Crystal & Space group & Case & Method & Remark & Result \\
\hline
V_O close to the interface in SiO$_2$/Si(001) model 3 & - & 5.7 Å into the amorphous SiO2 from interface 1, total charge 0, reaction: Si-Si + NH3 → Si-NH2 + H-Si & HISS & one path at one site in one model; an end point may not be fully relaxed; may include a change elsewhere in the stack; not checked against measurements & ΔE$_{IS}$ vs. neutral site + NH$_3$(g) -0.20 eV; transition-state energy, E$_{TS}$, with the bare neutral site and NH$_3$ in the gas phase as the energy zero 0.60 eV; energy of the final state with respect to the neutral site plus free NH$_3$ -1.83 eV \\
hydroxylated (101) face of α-cristobalite SiO$_2$ with 4.9 OH nm⁻² present as single silanols & - & band of the Si-O stretch of OH bonded to Si (mixed with the motion of the slab's own bonds; 2 modes per cell) at the reacting site before the step O-HfCl3* + tBuOH → O-HfCl2(OtBu)* + HCl (earlier: HfCl4 binds at O-H and loses Cl as HCl), A$_{cell}$ = 1.6 nm² & rev-vdW-DF2 & not checked against measurements & surface-normal component of the infrared intensity per cell 2.4 km/mol \\
clean Au(100) surface after uptake of 17.8 Cl atoms/nm² & - & removal of one surface atom as AuCl(g), A = 1.34 nm² per surface cell & rev-vdW-DF2//r2SCAN+rVV10 & not checked against measurements; a lower structure may exist; a rebuilt layer, which a real surface needn't reach; an upper bound & lowest removal energy found among the sites, with any ligands supplied by the surface 1.98 eV \\
hfac adsorbed on Al-terminated θ-CuAl2(001) precovered with 8.2 F per nm² & - & 1.83 nm² cell, hfac: hexafluoroacetylacetonate & r2SCAN+rVV10//rev-vdW-DF2 & the same calculation in rev-vdW-DF2 missed its lab check on clean surfaces; the surface itself rearranges; the layer rearranges into a lower form than its reference; an adsorbed state may be short-lived; may include a further rebuilding of the surface & E$_{form}$ using H$_2$O, CH$_4$, HF and H$_2$ gases as references 6.95 eV; weakening of adsorption relative to the clean surface (positive if weaker) 0.00 eV \\
Si$_3$N$_4$/GaN (polar faces) & - & Si atom (bonded to 4 N at 1.66 to 1.76 Å; 3.4 Å from the defect's centre; 3.3 Å into the amorphous Si3N4 from the interface at the N face (000-1) of GaN) at an N vacancy (charge -1; 4.0 Å into the amorphous Si3N4 from the interface at the N face (000-1) of GaN) in a stack & PBEsol ΔSCF on HSE06 geometries & atoms' shifts narrowly missed their lab check; one small model of the interface; a bond of the stack has broken; the frozen core made Si's shifts 12% too large in test molecules & Si 2p chemical shift relative to the same atom in the absence of the defect -0.31 eV; ΔE$_B$^initial(Si 2p) vs. the same atom without the defect -0.28 eV; Si 2p chemical shift due to final-state effects, relative to the same atom in the defect-free system -0.03 eV \\
an extra Mn atom in fluorosilicate glass (SiOF) with 7% F & - & charge +1, mean over cells & HSE06 on r2SCAN geometries & not checked against measurements; the glass is a bond-switching model & diffusion barrier for 10 Å of travel starting at the global-minimum site 0.77 eV \\
amorphous In-Ga-O with In:Ga = 2:1 & - & O atom (bonded to 1 In and 2 Ga; 2.67 Å from the defect) at interstitial H (charge +1; as a hydroxyl; nearest metals In at 2.3 Å, In at 2.6 Å, In at 2.7 Å, In at 2.7 Å and Ga at 3.0 Å) & r2SCAN meta-GGA & not checked against measurements; a learned potential made the glass; without the cell's charged background, about 0.2 eV higher per unit of positive charge; with the core hole its sign may differ & initial-state chemical shift of the O 1s binding energy from its mean in the defect-free film 0.47 eV; initial-state ΔBE(O 1s) vs. the same atom without the defect -0.08 eV \\
Ge vacancy near the interface of coherently strained Ge on Si(001) & - & 0.7 Å into the Ge from interface 1, at a site bonded to 2 Ge + 2 Si & HSE06 hybrid DFT & one site in one model; this method missed its lab check & defect level (0/-1) above E$_V$ of germanium 0.01 eV; (0/-1) charge transition level below the CBM of Ge 0.44 eV; defect level (0/-1) above E$_V$ of silicon 0.97 eV; (0/-1) charge transition level below the CBM of Si 0.16 eV; defect level (-1/-2) above E$_V$ of germanium 0.21 eV; (-1/-2) charge transition level below the CBM of Ge 0.24 eV \\
IrSi & Pnma & Mn on Ir's site, rich limits set by the pure elements or spontaneous vacancies, ignoring other compounds & r2SCAN meta-GGA & not checked against measurements & heat of solution of bulk manganese at the Ir-rich limit 0.40 eV; heat of solution of bulk manganese at the Si-rich limit -1.06 eV \\
In-Ga-Zn oxide (amorphous, 5:1:6 metal atomic ratio) & - & O atom (bonded to 2 In and 2 Zn; 2.92 Å from the defect) at an O vacancy holding one H (charge +1; as H on metal; the missing O was bonded to 3 In and 1 Zn; nearest metals Zn at 2.0 Å, In at 2.3 Å, In at 2.4 Å, In at 2.8 Å and In at 2.8 Å) & LAK on r2SCAN geometries & such values missed their lab check; a learned potential made the glass; the sign means little, as η is near 1 & oxygen-17 quadrupolar coupling C_Q 2.11 MHz \\
R3m InGaZnO$_4$ with 2.78% of the O atoms replaced by Br (1.4×10²¹ cm⁻³) & - & separate Ga and Zn layers, neutral dopants (periodic supercell), site neighbored by 1 Ga and 3 Zn, pristine r2SCAN lattice, site symmetry C$_s$, spin-orbit coupling excluded & LAK on r2SCAN geometries & the same calculation in HSE06 missed its lab check & computed host band gap change from the same number of free electrons alone (jellium countercharge, no dopant atoms) 0.017 eV; optical gap widening in a charged cell of the undoped host with as many extra electrons and a uniform positive background 1.343 eV; m*$_{opt}$ (undoped host + jellium, same electron concentration) 0.465 mₑ; unscreened plasma frequency of the undoped host with the same number of electrons in a jellium background 2.01 eV \\
the reaction AlCl3* → AlCl2* + Cl* on Al-terminated Al3Ti(110) precovered with 15.0 F per nm² & - & 1.4 nm² cell & harmonic transition-state theory on RPBE//rev-vdW-DF2 & the saddle has no imaginary mode on a rigid slab; the surface itself rearranges; counts from the reactant's rearranged layer; may include a further rebuilding of the surface; any barrier to entering the layer is left out; may be too fast, as any rise to the separated fragments isn't counted & log₁₀ of the reaction probability per gas-surface collision at 300 °C, without blocking by the layer -6.0 \\